crystal, symmetry, theory, energy of formation [eV per atom]
Ba₄Sb₂B₂Se₉, "P2/m, no. 10", r2SCAN+rVV10, -1.24
CrRuCl₆, "R3, no. 146", r2SCAN+U, -1.08